[DFT-PBEsol] SnPtS4 (Imma), (110) surface, 10.2 Å film: surface energy = 0.61 J/m²